We ran GGA-PBEsol on Fe₂ZnAl (space group I4/mmm) (spins alternating (110) planes) and found that its net magnetic moment μ is 0.20 μB/atom.